DFT results

Compound & Case & Method & Remark & Result \\
\hline
amorphous Si3N4 with 4.3 NH2 and 4.3 NH per nm² & 1,2-ethanedithiol adsorbed, 1.16 nm² cell & ωB97M-V//r2SCAN+rVV10 & not checked against measurements; one patch of a glass that a learned potential made; the slab has a lower form & energy change on adsorption of the intact molecule (negative if bound) -0.82 eV \\
TiO$_2$ (anatase, 8 f.u. cell, 4 Hf in place of Ti) & one SQS supercell, lattice and ions fully relaxed & r2SCAN+rVV10 & this method missed its lab check; these methods wrongly put other TiO2 phases below rutile & total energy referenced to the rutile polymorph 5.3 meV per formula unit \\
bare Mo(110) & reaction Mo(NtBu)2(NMe2)2 → Mo(NtBu)2(NMe2)* + NMe2* (Mo(NtBu)2(NMe2)2 = bis(tert-butylimido)bis(dimethylamido)molybdenum) at a full inhibitor layer of aniline (bound by aniline → C6H6N* + ½ H2; 2.6 per nm²), 1.54 nm² cell, gas at 10 Pa & transition-state theory on optB88-vdW//r2SCAN+rVV10 & not checked against measurements; from a constrained structure, not a true saddle; with estimated vibrations & log10 of the first-order rate constant for reaction of the adsorbed species, in s⁻¹, at 250 °C -22.2 \\
Ru on 1L 1T-SnS$_2$ (one adsorbed atom) & - & rev-vdW-DF2 & the same calculation in r2SCAN+rVV10 missed its lab check on metal adatoms; functionals disagree on its spin & adsorption energy referenced to the isolated gas-phase atom (negative if bound) -5.659 eV \\
the gas-phase dissociation InH(NH3) → InH + NH3 & - & ωB97M-V//ωB97X-D3(BJ) & not checked against measurements & bond dissociation energy D_0 0.36 eV \\
5-layer stack of WSe2 in AbA CaC AcA CaC AcA stacking & site letters run upward through the stack, cations lowercase and anions uppercase & DFT (LDA) & not checked against measurements & atom-averaged electrostatic potential of layer 2 minus that of layer 1 (counting from the bottom) 76.5 mV; atom-averaged electrostatic potential of layer 3 minus that of layer 2 (counting from the bottom) 0.9 mV; atom-averaged electrostatic potential of layer 4 minus that of layer 3 (counting from the bottom) 0.1 mV; atom-averaged electrostatic potential of layer 5 minus that of layer 4 (counting from the bottom) -13.0 mV \\
Br/Si(100)-(2×1) (1 ML, one Br per dimer atom) & surface Br atom (bonded to Si; level with the surface's top heavy atom; one of 8 alike) & r2SCAN+rVV10 & - & length of the Br–Si bond 2.22 Å \\
Sn 4-atom cluster on α-cristobalite SiO$_2$(101) with 4.9 F per square nanometre & lowest-lying isomer found, unreacted with the support & rev-vdW-DF2 & the same calculation in r2SCAN+rVV10 missed its lab check; the flat form isn't level & energy per atom to break the cluster up completely into isolated adatoms on the surface 2.13 eV; energy to remove one atom from the cluster as an isolated adatom 3.32 eV; energy required to break up into separate 2- and 2-atom clusters on the surface 3.76 eV \\
pristine Cu(111) & reaction Hf(NMe2)4 → Hf(NMe2)3* + NMe2* (Hf(NMe2)4 = tetrakis(dimethylamido)hafnium) at a full inhibitor layer of methanesulfonic acid (bound by MeSO3H → CH3SO3* + ½ H2; 5.4 per nm²), A = 1.48 nm² per cell & r2SCAN+rVV10 & not checked against measurements; a lower path may exist; the inhibitors move aside, over an unknown barrier; the reference layer relaxed to a lower form & transition-state energy referenced to the reactants at infinite separation 0.77 eV; activation barrier relative to the adsorbed state 1.41 eV \\
monoclinic ZrO$_2$ & native zirconium interstitial, charge +2, atom: Zr with 7 O at 2.06 to 2.28 Å, 4.3 Å from the defect & HSE06 ΔSCF on r2SCAN geometries & such values missed their lab check, which had only other elements; less sure, as charge may have moved towards the hole & ΔE$_B$(Zr 3d) relative to the perfect crystal 0.24 eV \\
WCl5 adsorbed on hydroxylated anatase TiO2(001), with 4.7 terminal OH per nm² & coverage 0.78 per nm², intact & r2SCAN+rVV10 & not checked against measurements; the real surface's reconstruction is left out; a bond of the surface opens & electronic adsorption energy ΔE$_{ads}$, exothermic negative -2.02 eV \\
unrelaxed (coherent) Si$_{0.75}$Ge$_{0.25}$(001)-(2×1) layer with the in-plane lattice of Si, −1.0% strain, Cl-terminated surface & reaction H2(g) + Cl* → H* + HCl(g) (exchange with a surface group; the two bonds swap partners) at a surface Si atom, A = 2.36 nm² per surface cell & transition-state theory on ωB97M-V//r2SCAN+rVV10 with a CCSD(T) cluster correction & not checked against measurements; one random arrangement of the alloy & log10 r (r in s⁻¹ per free site), from the gas phase at 1 Torr and 400 °C -12.0; log10 r (r in s⁻¹ per free site), from the gas phase at 1 Torr and 600 °C -8.3; log10 r (r in s⁻¹ per free site), from the gas phase at 1 Torr and 800 °C -5.9; log10 r (r in s⁻¹ per free site), from the gas phase at 1 Torr and 1000 °C -4.3 \\